{"formula": "TlNbOBr4", "sg": "C2", "xc": "DFT (r2SCAN)", "theoretical minimum vertical band gap [eV]": 1.585}